Calculations on NaAuSe in F4̄3m with DFT-HSE06 yield a mean atomic volume of 22.4 Å3/atom. With DFT-PBEsol, we obtain for YNiAuZn in R3m a mean atomic volume of 17.8 Å3/atom. Calculations on MgPd₅ in Cmmm (at 1.5 GPa) with EAM (force field) yield a mean atomic volume of 15.4 Å3/atom. Calculations on Sr2Mn2OTe2F2 in I4/mmm with CHGNet 0.3.0 (machine-learned potential) yield a mean atomic volume of 21.8 Å3/atom. Calculations on TaW₂CN₂ in Cm with DFT-PBEsol yield a mean atomic volume of 10.3 Å3/atom. With rVV10, we obtain for ZrSe₂ (zirconium(IV) selenide) in Cmc2₁ a mean atomic volume of 26.4 Å3/atom. With vdW-DF, we obtain for MgSbO₂F in P2₁/m (+2% uniaxial strain along [001]) a mean atomic volume of 15.2 Å3/atom. Calculations on BaSrInRh₃O₈ in R3m with DFT-r2SCAN yield a mean atomic volume of 14.8 Å3/atom. With DFT-r2SCAN, we obtain for KLiCdTe₂ in I4̄m2 a mean atomic volume of 31.5 Å3/atom. Calculations on AlZn3 in R-3m with rMS-RPBEl yield a mean atomic volume of 14.9 Å3/atom. With PET-OMat-S (machine-learned potential), we obtain for PdNi₂Al in P4/mmm (at 7.5 GPa) a mean atomic volume of 12.0 Å3/atom. With PET-MAD-S 1.6 (machine-learned potential), we obtain for Hg₂Be₄S₃Se₃ in P3m1 a mean atomic volume of 19.3 Å3/atom.